DFT results

According to ωB97M-V//ωB97X-D3(BJ), the reaction P(SH)$_2$⁺(g) → P(SH)(g) + SH⁺(g) (remark: not checked against measurements; a ground state's spin is unsure) has an E$_{diss}$ at 0 K of 5.90 eV. At the ωB97M-V//ωB97X-D3(BJ) level, the gas-phase dissociation TiCp(NH2)3⁻ → Ti(NH2)3⁻ + Cp (remark: not checked against measurements; a ground state's spin is unsure; spin-contaminated) shows an E$_{diss}$ at 0 K of 3.74 eV. According to ωB97M-V//ωB97X-D3(BJ), the gas-phase dissociation C5F10O⁺ → CF3CFC(O)CF3 + CF3⁺ (parent molecule: perfluoro(3-methyl-2-butanone)) (remark: not checked against measurements) has an E$_{diss}$ at 0 K of 1.16 eV. According to ωB97M-V//ωB97X-D3(BJ), the reaction Ge(SiH$_3$)$_3$⁺(g) → Ge(SiH$_3$)$_2$⁺(g) + SiH$_3$(g) (remark: not checked against measurements) has an E$_{diss}$ at 0 K of 3.04 eV.